Calculated properties

Compound, Case, Theory, Remark, G(top) − G(bottom) at 25 °C for the two points that set the ωB97M-V barrier [kJ mol⁻¹]
aqueous cleavage of the Si-N bond of Si(NH2)2(OH)-NHSiH3 (a cluster model of silicon nitride) by HO2⁻ (keeping its O-O bond), "1 M etchant, 3 more waters treated explicitly, associative channel", B3LYP-D4/C-PCM, this method missed its lab check; ωB97M-V's Si-N barriers are far below those from measured etch rates, 43.9